Calculated properties

At the HSE06 level, Mo3InO9 (space group P6mm) shows a highest spin magnetic moment among all atomic sites of 0.358 μB.